First-principles data

r²SCAN+rVV10 gives the ligand transfer O* + BBr3 → O-BBr2* + Br*, which hands Br to a top Mg atom (originally bonded to 5 O) on bare MgO(100) (1.41 nm² cell) (remark: the saddle may be that of another motion) a Bader charge of the reacting Mg atom at the transition state of 1.75 e, a Bader charge of the reacting O atom at the transition state of -1.72 e, a Bader charge of the reacting B atom at the transition state of 1.96 e and a Bader charge of the reacting Br atom at the transition state of -0.87 e.